Calculated properties

Q: What does r2SCAN+rVV10 give for AlCl3 adsorbed on hydroxylated α-Al2O3(0001), with 5.1 terminal OH and 5.1 bridging OH per nm² (coverage 0.73 per nm², intact) (remark: a bond of the surface opens)?
A: The E_def(surface) is 4.41 eV, the adsorbate distortion energy is 3.57 eV, the interaction energy of the deformed adsorbate and surface is -10.63 eV, the nonlocal dispersion contribution to the adsorption energy is -0.62 eV, the adsorption-induced change in zero-point energy is 0.06 eV and the maximum harmonic frequency of the adsorbate is 620 cm^-1.

Q: What does ωB97M-V//ωB97X-D3(BJ) give for cleavage of the Ca(OH)–OH bond in gas-phase Ca(OH)₂ (remark: not checked against measurements)?
A: The bond dissociation energy (BDE) at 0 K is 4.68 eV.

Task: estimate the r2SCAN + T-matrix and Boltzmann transport result for the F_O defect in rutile GeO₂ (space group P4₂/mnm) (charge +1, no free-carrier scattering, 1e20 defects/cm³) (remark: this method missed its lab check on dopants that give free carriers; the defect's scattering is probably a little low).
Answer: average rate of phonon scattering by defects at 1.5 THz from bond-stiffness changes alone 0.098 ns⁻¹, average rate of phonon scattering by defects at 2 THz from bond-stiffness changes alone 0.34 ns⁻¹, average rate of phonon scattering by defects at 3 THz from bond-stiffness changes alone 2.3 ns⁻¹, average rate of phonon scattering by defects at 4 THz from bond-stiffness changes alone 11 ns⁻¹, average rate of phonon scattering by defects at 6 THz from bond-stiffness changes alone 23 ns⁻¹ and average rate of phonon scattering by defects at 8 THz from bond-stiffness changes alone 33 ns⁻¹

Q: What does TASK on r2SCAN geometries give for R3m InGaZnO₄ with Ti substituted for 6.25% of the In atoms (7.7×10²⁰ cm⁻³) (crystal with Ga and Zn in separate layers, periodic array of neutral dopants, at the undoped r2SCAN lattice, no spin-orbit coupling) (remark: the same calculation in HSE06 missed its lab check; the band is ill-defined, so it's taken as rigid; dopant states pin the Fermi level, so the carrier count is an estimate)?
A: The Fermi level position with respect to the valence band edge (EF − Ev) is 3.430 eV and the doping-induced increase in optical bandgap is 0.765 eV.

Task: estimate the r2SCAN-D4//ωB97X-D3(BJ) result for the gas-phase dissociative ionization e⁻ + EtCpH → C5H5⁺ (SMILES [C]1=CC=CC1) + C2H5 + 2 e⁻ (parent molecule: 1-ethylcyclopentadiene) (remark: a ground state's spin is unsure).
Answer: 0 K thermochemical threshold energy 12.57 eV

Q: What does r2SCAN on r2SCAN+rVV10 geometries give for reacted C2H2 (turned into C2H3O (with OH from the slab, on Si)) on (101) face of alpha-cristobalite SiO₂ carrying 4.9 hydroxyls per square nanometre as single silanols (coverage 0.61 per nm²) (remark: other products may be lower)?
A: The adsorbate-induced vacuum level shift relative to the adsorbate-free surface is -0.13 eV.

Task: estimate the RPBE//rev-vdW-DF2 result for CHNC(CH3)NC adsorbed on Co/Si-terminated CoSi(100) (remark: the same calculation in rev-vdW-DF2 missed its lab check).
Answer: formation energy referenced to gas-phase CH₄, NH₃ and H₂ 7.33 eV

Q: What does r²SCAN give for an In atom (bonded to 6 O; 2.59 Å from the defect) at an O vacancy holding two H (charge +2; as one H on metal and a hydroxyl; the missing O was bonded to 1 In, 1 Ga and 1 Zn; nearest metals Zn at 1.7 Å, Ga at 2.0 Å, In at 2.8 Å, Zn at 3.3 Å and Zn at 3.3 Å) in amorphous oxide with a metal composition of In:Ga:Zn = 5:1:6 (remark: such values missed their lab check, which had only other elements; a learned potential made the glass)?
A: The ¹¹⁵In C_Q is -90 MHz and the EFG tensor asymmetry is 0.36.

Q: What does optB88-vdW//rev-vdW-DF2 give for the reaction Ta(N(CH3)2)2(NH)* → Ta(N(CH3)2)2* + NH* on N-terminated ε-TaN(10-11) (remark: the same calculation in rev-vdW-DF2 missed its lab check; the saddle has no imaginary mode on a rigid slab; the barrier may be too low, as DFT didn't follow the whole path)?
A: The activation energy (Ea) relative to the adsorbed reactant state is 1.24 eV.

Q: What does ωB97M-V//ωB97X-D3(BJ) give for cleavage of the WF₅–CF₃ bond in gas-phase W(CF₃)F₅ (remark: not checked against measurements)?
A: The bond dissociation energy (BDE) at 0 K is 1.70 eV.

Q: What does r²SCAN give for interstitial hydrogen in amorphous indium gallium oxide (In:Ga = 1:1) (180-atom sample no. 4, Fermi level at the conduction band minimum, against ½H2) (remark: a learned potential made the glass; the activation energy is too high, to judge by measurements)?
A: The sum of the lowest formation energy and the long-range migration barrier, charge +1 is 0.08 eV.

Q: What does transition-state theory on optB88-vdW//r2SCAN+rVV10 give for the reaction RuO4 → RuO3* + O* at a full inhibitor layer of 1,2,4-triazole (bound by triazole → C2H3N3*; 3.8 per nm²), less one molecule per cell, on clean (0001) surface of ruthenium (1.57 nm² cell, gas at 10 Pa) (remark: not checked against measurements; from a constrained structure, not a true saddle; with estimated vibrations)?
A: The log10 of the net rate per site in s⁻¹ at 150 °C, for this reaction in the absence of competing ones is 4.3, the log10 of the net rate per site in s⁻¹ at 250 °C, for this reaction in the absence of competing ones is 4.3 and the log10 of the net rate per site in s⁻¹ at 350 °C, for this reaction in the absence of competing ones is 4.2.

Q: What does r2SCAN+rVV10 + spin-orbit coupling give for an adatom of K on free-standing monolayer 2H-MoSe2 (remark: depends on the cell's size; a carrier spreads over the cell; such values missed their lab check)?
A: The (0/+) defect level above the top of the valence band is 1.13 eV, the (0/+) defect level below the bottom of the conduction band is 0.33 eV and the ε(+1/0) vs. vacuum is -4.35 eV.

Q: What does rev-vdW-DF2 give for solid Ru(cod)(C6H4F2) (C6H4F2 has SMILES Fc1ccc(F)cc1) (molecular crystal, space group P212121, 4 formula units per primitive cell)?
A: The mean bond length ⟨d(Ru–C)⟩ is 2.208 Å, the smallest intermolecular C–H separation is 2.59 Å, the smallest intermolecular F–H separation is 2.34 Å and the min. intermol. H-H dist. is 2.10 Å.

Task: estimate the HSE06 on r2SCAN geometries result for a Zn atom (with a share of the trapped electrons; neighbours O at 1.95, 1.98 and 2.08 Å; nearest metal Ga at 2.40 Å; 4.55 Å from the defect) at interstitial H (charge -1; as a hydroxyl; nearest metals Zn at 2.2 Å, Ga at 2.3 Å, Zn at 2.5 Å, Zn at 2.6 Å and Zn at 2.7 Å) in amorphous Ga-Zn oxide (Ga:Zn = 1:5) (remark: such values missed their lab check; a learned potential made the glass; metals trap two of the electrons, and in HSE06 such forms are almost never as stable as charge +1; includes a lasting rearrangement of the glass; the sign means little, as η is near 1).
Answer: electric quadrupole interaction constant C_Q(⁶⁷Zn) 19.2 MHz and EFG tensor asymmetry 1

Task: estimate the RPBE//rev-vdW-DF2 result for the reaction N2* → 2 N* on Ni-terminated δ-Ni2Si(100) (axes b < a < c) (remark: not checked against measurements).
Answer: ΔrE for separately adsorbed species 1.67 eV